DFT results

InHfTe2 (#166)
functional: GGA-PBEsol
energy of formation: -0.5 eV per atom